Calculated properties

Task: estimate the hybrid DFT (HSE06) result for Na2SnICl3 (space group Amm2).
Answer: E$_{mix}$ (ref. Na$_2$SnI$_4$ and Na$_2$SnCl$_4$, both Cmmm) -1.252 meV per atom